Simulation summary

formula  space group  case  theory  result  experiment
InGaSc2O6  Cm, No. 8  -  PBEsol  ΔHf -2.63 eV per atom  -
MoTiC2(11-20) surface  P-6m2, No. 187  3.6 Å thick  r²SCAN  surface energy per unit area 2.20 J/m²  -
MgNiCr2O8  C2/m  -  PBEsol  total magnetic moment per atom 0.17 μB/atom  -
wurtzite cadmium(II) sulfide  P63mc, No. 186  -  PBEsol  ΔHf -0.64 eV per atom  formation enthalpy -161.9 kJ/mol (greenockite, 298.15 K)